DFT results

| Crystal | Space group | Case | Functional | Remark | Result |
|---|---|---|---|---|---|
| clean Ru(0001) compared with amorphous SiO₂ with an OH density of 4.1 nm⁻² | - | initial uptake of bis(ethylbenzene)molybdenum with no inhibitor, precursor at 10 Pa | transition-state theory on r2SCAN+rVV10 (no better than guessing on published processes) | this method missed its lab check on sticking probabilities; first steps on ideal surfaces, not a film's selectivity; one patch of a glass that a learned potential made; the limits are for a further step that takes 1 s or no time; the slab has a lower form; this approach missed its lab check on selectivity; uptake on Ru(0001) may be too high; uptake on SiO2 is rough | lower limit of log10 of the uptake rate on Ru(0001) over that on SiO2 (150 °C) 5.9; lower limit of log10 of the uptake rate on Ru(0001) over that on SiO2 (250 °C) 5.9; lower limit of log10 of the uptake rate on Ru(0001) over that on SiO2 (350 °C) 5.9; upper limit of log10 of the uptake rate on Ru(0001) over that on SiO2 (150 °C) 7.4; upper limit of log10 of the uptake rate on Ru(0001) over that on SiO2 (250 °C) 9.7; upper limit of log10 of the uptake rate on Ru(0001) over that on SiO2 (350 °C) 11.3 |
| amorphous Al2O3 with 7.2 OH per nm² | - | reaction Mo(CO)6 → Mo(CO)5* + CO at a full inhibitor layer of butylamine (bound by BuNH2 + OH* → C4H10N* + H2O; 3.6 per nm²), 1.11 nm² cell | HSE06-D3(BJ)//r2SCAN+rVV10 | not checked against measurements; an unconfirmed saddle; one patch of a glass that a learned potential made; the slab has a lower form | transition-state energy (relative to the separated reactants) 0.84 eV; activation barrier (from the adsorbed state) 1.33 eV |
| baddeleyite (zirconia) | - | arsenic on the zirconium site, charge 0, spin 1/2, about C1 symmetry, nucleus: O with 1 As at 1.79 Å and 2 Zr at 2.14 to 2.16 Å, 1.79 Å from the atom with the most spin | r2SCAN on HSE06 geometries | this charge is never the stable one; in a test radical the isotropic part was over 25% off the all-electron value | isotropic ¹⁷O hyperfine coupling a -2.97 MHz; axial ¹⁷O hyperfine coupling b (A∥ = a + 2b) -6.80 MHz |
| the reaction CF3CHO* → CF3CO* + H* on Ir(111) | - | - | rev-vdW-DF2 | not checked against measurements | reaction energy (each species adsorbed separately) -0.53 eV |
| bare Si(100), with buckled dimers (p(2×2)) | - | surface Si atom (bonded to 3 Si, and to As of the adsorbate; 0.2 Å below the adsorbate-free surface's top heavy atom) beside reacted AsH3 (split into AsH2 (on Si) and H (on Si)), coverage 0.85 per nm² | r2SCAN ΔSCF on r2SCAN+rVV10 geometries | its lab check passed, but had no case like this; other products may be lower | core-level Si 2p3/2 binding energy (from the vacuum level of the adsorbate-free surface, calibrated to one measured line) 104.19 eV; core-level Si 2p3/2 binding-energy shift (relative to the substrate's own line) -0.05 eV; initial-state part of the Si 2p3/2 shift (relative to the substrate's own line) -0.07 eV; final-state (screening) part of the Si 2p3/2 shift (relative to the substrate's own line) 0.02 eV |
| In-Ga-Zn oxide (amorphous, 2:1:2 metal atomic ratio) | - | O atom (bonded to 3 In and 1 Zn at 2.03 to 2.27 Å), defect-free, quenched sample 4 | DFT (r2SCAN) | such values missed their lab check; a learned potential made the glass | quadrupole coupling C_Q of ¹⁷O -3.11 MHz; field-gradient asymmetry η 0.25 |
| β-gallium oxide | C2/m | nitrogen on the oxygen site, threefold (two tetrahedral Ga neighbors) O site, charge -1, no free-carrier scattering, 1e20 defects/cm³, axes b < c < a | PBEsol (partly with r2SCAN force constants) + T-matrix and Boltzmann transport | the same calculation in r2SCAN missed its lab check on dopants that give free carriers; the defect's scattering is probably a little low | lattice thermal conductivity at 300 K (along a) 12.4 W/(m K); lattice thermal conductivity at 300 K (along b) 20.6 W/(m K); lattice thermal conductivity at 300 K (perpendicular to a and b) 16.2 W/(m K) |
| beta-Sn twin boundary with twin plane (431) | - | - | DFT (r2SCAN) | r2SCAN puts another bulk phase lower; a lower structure may exist | radius of the largest interstitial hole, to the nearest nucleus 2.69 Å |
| pseudomorphic Cu/Pt(110) | - | 3 monolayers | r2SCAN+rVV10 | the program warned about an electronic state; the slab's magnetism may be an artefact; two layers have merged into one denser, buckled layer | work function 4.77 eV; shortest distance from the first layer to substrate Pt 2.52 Å; Bader charge per atom of the first layer 0.25 e; magnitude of the top layer's Hirshfeld spin moment per atom 0.00 μB; top layer's d-band centre relative to the Fermi level -2.22 eV |
| oxygen interstitial in an amorphous SiO₂ capacitor stack with TiN(001) electrodes and 1.7 additional O atoms per nm² | - | 2.2 Å inside the electrode from interface 1, 8.6×10¹³ per cm² | DFT (PBEsol) | one site in one model; the defect moves or rebonds away from this site; not checked against measurements | formation energy at the electrode's Fermi level (against O2 molecules) -1.34 eV |
| clean Ge(100)-p(2×2) with buckled dimers | - | Hf atom (in Cl3Hf; bonded to 3 Cl, and to 2 Ge of the surface) of the adsorbed product of the step HfCl4 → HfCl3* + Cl*, coverage 0.78 per nm² | HSE06 ΔSCF on r2SCAN+rVV10 geometries | its lab check passed, but had no case like this; its calibration, in a metal, may not carry over; the product may have lower forms; less sure, as electrons probably drifted into a level that the hole pulls down; less sure for a transition metal in a compound | core-level Hf 4f7/2 binding energy (from the vacuum level of the adsorbate-free surface, calibrated to one measured line) 21.38 eV |
| benzotriazole adsorbed on bare C54-TiSi2(001) | - | coverage 0.64 per nm², intact | rev-vdW-DF2 | not checked against measurements; the thin slab distorts; the surface is metastable, as it has a lower form | adsorption energy (negative if bound) -2.22 eV |
| stack of orthorhombic Hf0.5Zr0.5O2 between TiN(111) electrodes with 5.6 more O per nm² | - | interface 2 | LAK | one small model of the interface; the same calculation in HSE06 failed its lab check | electron barrier from the Fermi level to the oxide's CBM 0.74 eV |
| Si(OH)-Si bond cleavage on model Si(111) (corner of a Si10 cage, H caps, etchant: HF₂⁻, solvent: water) | - | 3 further explicit waters, etchant at 1 mol/L, associative path | r2SCAN-D4/SMD//B3LYP-D4 | this method missed its lab check; no saddle was found, so a constrained structure stands in for it | Gibbs energy of the second transition state relative to the separated reactants (Si-Si breaks and H transfer, 25 °C) 62.7 kJ/mol |
| elementary step BHOC(CH₃)(CHC(CH₃)(O))(ads) → acac(ads) + BH(ads) on the Ru(101̄1) surface | - | acac: acetylacetonate | optB88-vdW//rev-vdW-DF2 | the same calculation in rev-vdW-DF2 missed its lab check; a lower path, on which other bonds change too, may exist; the barrier may be too low, as DFT didn't follow the whole path | activation barrier from the adsorbed reactant 1.06 eV |
| H/GaN(0001), with the reaction site excluded from the H coverage | - | reaction SiH4(g) + NH2* → NH(SiH3)* + H2(g) (exchange with a surface group; the two bonds swap partners) at a surface Ga atom, H on three top atoms in four, a neighbouring Ga bears H, 1.05 nm² cell | r2SCAN+rVV10 | the surface rearranged as it relaxed | zero-point correction to the adsorption energy before reaction 0.05 eV; zero-point correction to the reaction energy (from the separated reactants to the separated products) -0.19 eV |
| tantalum (Ta) | Im3̄m | B interstitial at the (112) CTB, after sliding sideways from the ideal structure | RPBE on r2SCAN geometries | not checked against measurements; may be too low, as whole planes slid; may not be converged with the cell's size | segregation energy (on the lowest site in the fault, negative if bound) -0.534 eV |
| Ru ad-cluster of 2 atoms on Mo(110) | - | lowest form found, unreacted with the surface | DFT (PBEsol) | the same calculation in r2SCAN+rVV10 missed its lab check | binding energy per atom against isolated adatoms (positive if bound) 0.02 eV; energy to detach one atom as an isolated adatom 0.03 eV; energy per atom relative to the bulk metal 0.55 eV; binding energy per atom against free atoms (positive if bound) 7.22 eV |
| wet-etch step in which aqueous H₂F₃⁻ breaks the Si-O bond of the SiO₂ cluster model Si(OSiH₃)₂(OH)-OSiH₃ | - | 3 further explicit waters, etchant at 1 mol/L, associative path | B3LYP-D4/C-PCM | this method missed its lab check | Gibbs energy rise at 25 °C (between the two points that set ωB97M-V's barrier) 63.5 kJ/mol |
| gas-phase reaction HfCl3(NEt2) → HfHCl3 + EtN=CHMe | - | - | transition-state theory on CCSD(T)//PBE0-D3(BJ) | not checked against measurements; the saddle lies below the separated products | log10 of the high-pressure rate constant in s⁻¹ (200 °C) -6.8; log10 of the high-pressure rate constant in s⁻¹ (300 °C) -3.3; log10 of the high-pressure rate constant in s⁻¹ (400 °C) -0.8 |
| monoclinic hafnium oxide | - | nitrogen–carbon defect pair (N_O–C_O), charge 0, spin 1/2, on the O site with 4 Hf at a mean 2.20 Å and the O site with 3 Hf at a mean 2.08 Å, about C1 symmetry, nucleus: Hf with 6 O at 2.07 to 2.19 Å and 1 N at 2.35 Å, 2.99 Å from the atom with the most spin | hybrid DFT (HSE06) | this charge is never the stable one; the isotropic part lacks core polarization | principal ¹⁷⁷Hf hyperfine value (smallest in size) 33.2 MHz; principal ¹⁷⁷Hf hyperfine value (middle in size) 33.7 MHz; principal ¹⁷⁷Hf hyperfine value (largest in size) 43.7 MHz |
| reaction Ti(N(CH3)2)4(g) + 7 AlH3(N(CH3)3)(g) → Al3Ti(s) + 4 AlH2(N(CH3)2)(g) + 7 N(CH3)3(g) + 13/2 H2(g) | - | - | rev-vdW-DF2 | this method missed its lab check, putting depositions too far uphill | electronic reaction energy 2.21 eV; reaction free energy with each gas at 1 bar (200 °C) -4.01 eV; reaction free energy with each gas at 1 bar (300 °C) -5.20 eV; reaction free energy with each gas at 1 bar (400 °C) -6.39 eV |
| gas-phase negative ion formation via e⁻ + YI₃ → YI₂⁻ + I | - | - | r2SCAN-D4//ωB97X-D3(BJ) | not checked against measurements | thermochemical threshold energy at 0 K 2.52 eV |
| amorphous InGaZnO4 | - | Zn atom (neighbours O at 1.93, 1.99, 2.05 and 2.08 Å; H at 1.74 Å; nearest metal Zn at 3.09 Å; 1.74 Å from the defect) at an O vacancy holding two H (charge +1; as two H on metals; the missing O was bonded to 2 In, 1 Ga and 1 Zn; nearest metals In at 2.1 Å, Zn at 2.2 Å, Ga at 2.3 Å, In at 2.7 Å and Zn at 3.1 Å) | HSE06 on r2SCAN geometries | a learned potential made the glass; the structure isn't a minimum in HSE06; the isotropic part lacks core polarization; this form is never the stable one in HSE06 | isotropic ⁶⁷Zn hyperfine coupling -47.8 MHz; principal ⁶⁷Zn hyperfine value (smallest in size) -28.3 MHz; principal ⁶⁷Zn hyperfine value (middle in size) -52.5 MHz; principal ⁶⁷Zn hyperfine value (largest in size) -62.5 MHz |